First-principles data

* single Rh interstitial in amorphous SiOₓ, x = 1.75, charge state q = +1, arithmetic mean over cells: r2SCAN (remark: the glass is a bond-switching model) net spin moment (at the start of migration) 0.0 μB, distance from Rh to its nearest atom (at the start of migration) 2.16 Å, strain energy of the glass (at the start of migration) 5.12 eV
* Ga replacing As near the interface between pseudomorphic In₀.₅Ga₀.₅As and the InP(001) substrate, in the In₀.₅Ga₀.₅As, 3.8 Å away from interface 1, site bonded to 2 gallium and 2 indium atoms: HSE06 (remark: one site in one model) net spin moment (charge state +2) 0.00 μB, length of the Ga atom's shortest bond, to Ga (charge state +2) 2.442 Å, intrinsic atomic orbital (IAO) charge of the Ga atom (charge state +2) 0.05 e
* N on O's site near the interface of amorphous Al2O3 on amorphous InGaZn4O7, 1.0 Å into the amorphous InGaZn4O7 from interface 1, at a site bonded to 1 Al + 2 Ga + 1 Zn: HSE06 (remark: one site in one model) net spin moment (charge state +3) 2 μB, length of the N atom's shortest bond, to O (charge state +3) 1.225 Å, intrinsic atomic orbital (IAO) charge of the N atom (charge state +3) -0.14 e, largest Hirshfeld spin of one atom, on N (charge state +3) 1.05 μB
* near-interface V_Si for SiO₂ on polar-face 4H-SiC (model 3), SiO₂/4H-SiC(0001) (Si face) interface 1, site in the 4H-SiC 3.2 Å from the interface, 4 C neighbours: HSE06 (remark: one site in one model) net spin moment (charge state -2) 2 μB, shortest distance across the vacancy, C-C (charge state -2) 3.29 Å, largest Hirshfeld spin of one atom, on C (charge state -2) 0.47 μB
* Fe adatom on free-standing monolayer 2H-MoSe₂: HSE06 (remark: such sites, shapes and spins missed their lab check) net spin moment (charge +1) 3 μB, distance from the Fe atom to its nearest neighbour, Se (charge +1) 2.43 Å, height of the Fe atom above the sheet's outer atomic plane (charge +1) 1.45 Å, Bader charge of the Fe atom (charge +1) 0.69 e, net spin moment (charge 0) 4 μB, distance from the Fe atom to its nearest neighbour, Se (charge 0) 2.46 Å
* In_Hf near the a-HfO₂/a-In₂O₃ interface, 0.4 Å from interface 1 in a-HfO₂, coordinated by 6 O: HSE06 (remark: one site in one model) net spin moment (charge state -1) 0.00 μB, length of the In atom's shortest bond, to O (charge state -1) 2.101 Å, intrinsic atomic orbital (IAO) charge of the In atom (charge state -1) 1.23 e
* interstitial In near the interface of amorphous SiO₂ on amorphous InGaZnO₄ (model 2), d = 3.7 Å from interface 2 into a-SiO₂, bonding: 4 O (q = +3), 1 O (q = +1): HSE06 (remark: one site in one model) net spin moment (charge state +1) 0.00 μB, length of the In atom's shortest bond, to O (charge state +1) 2.401 Å, intrinsic atomic orbital (IAO) charge of the In atom (charge state +1) 0.60 e
* Ga dangling bond with three N back-bonds plus an added Cl atom near the interface between SiO₂ and the polar faces of Al₀.₂₅Ga₀.₇₅N, 0.6 Å into Al₀.₂₅Ga₀.₇₅N from its metal-face (0001) plane, which forms interface 1 with SiO₂: HSE06 (remark: one site in one model; the passivant also bonds to other atoms) net spin moment (charge state -1) 1 μB, length of the Cl atom's shortest bond, to Al (charge state -1) 2.361 Å, intrinsic atomic orbital (IAO) charge of the Cl atom (charge state -1) -0.15 e, largest Hirshfeld spin of one atom, on Ga (charge state -1) 0.47 μB
* (V_O + F) near the interface of amorphous SiO₂ with overlying orthorhombic Hf₀.₅Zr₀.₅O₂(100), d_int = 1.9 Å (in a-SiO₂, from interface #1): HSE06 (remark: one site in one model) net spin moment (charge state +1) 0.00 μB, length of the F atom's shortest bond, to Si (charge state +1) 1.563 Å, intrinsic atomic orbital (IAO) charge of the F atom (charge state +1) -0.51 e
* O_i point defect near the interface of a-ZrO₂ on a-Al₂O₃, 5.3 Å from interface 1 on the a-ZrO₂ side, q = +2: 1 O + 2 Zr neighbours, q = -2: 3 Zr neighbours: HSE06 (remark: one site in one model) net spin moment (charge state +1) 1 μB, length of the O atom's shortest bond, to O (charge state +1) 1.289 Å, intrinsic atomic orbital (IAO) charge of the O atom (charge state +1) -0.21 e, largest Hirshfeld spin of one atom, on O (charge state +1) 0.47 μB
* interstitial N near the interface of SiO2 on Si3N4, 1.7 Å into the amorphous SiO2 from interface 1, bonded to 3 Si at charge +1, bonded to 2 Si at charge -3: HSE06 (remark: one site in one model; the defect moves or rebonds away from this site; its depth differs with its charge) net spin moment (charge state -2) 1 μB, length of the N atom's shortest bond, to Si (charge state -2) 1.705 Å, intrinsic atomic orbital (IAO) charge of the N atom (charge state -2) -0.80 e, largest Hirshfeld spin of one atom, on N (charge state -2) 0.75 μB
* V_O–2H complex near the interface of a-La₂O₃ on a-SiO₂, d_int = 1.6 Å (in a-SiO₂, from interface #1): HSE06 (remark: one site in one model) net spin moment (charge state +1) 1 μB, largest Hirshfeld spin of one atom, on Si (charge state +1) 0.67 μB
* substitutional B on the Si sublattice with added H, close to the interface of SiO₂ on Si(001) (model 3), 3.5 Å from interface 1 on the Si side: HSE06 (remark: one site in one model) net spin moment (charge state 0) 0.00 μB
* (V_O + Cl) near the interface of amorphous SiO₂ with overlying orthorhombic HfO₂(100), depth into orthorhombic HfO₂ from interface 1: 0.3 Å: HSE06 (remark: one site in one model) net spin moment (charge state +1) 0.00 μB, length of the Cl atom's shortest bond, to Hf (charge state +1) 2.491 Å, intrinsic atomic orbital (IAO) charge of the Cl atom (charge state +1) -0.24 e
* silicon vacancy (V_Si) near the interface of SiO₂ with (001)-oriented Si₀.₇₅Ge₀.₂₅ coherently strained to silicon, in the Si₀.₇₅Ge₀.₂₅, 3.5 Å away from interface 1, site bonded to 1 germanium and 3 silicon atoms: HSE06 (remark: one site in one model) net spin moment (charge state -1) 1 μB, shortest distance across the vacancy, Si-Ge (charge state -1) 2.62 Å, largest Hirshfeld spin of one atom, on Si (charge state -1) 0.22 μB
* Si_Al near the a-Al₂O₃/a-InGaZnO₄ interface, 0.9 Å from interface 1 in a-Al₂O₃, coordinated by 4 O: HSE06 (remark: one site in one model) net spin moment (charge state +1) 0.00 μB, length of the Si atom's shortest bond, to O (charge state +1) 1.646 Å, intrinsic atomic orbital (IAO) charge of the Si atom (charge state +1) 1.79 e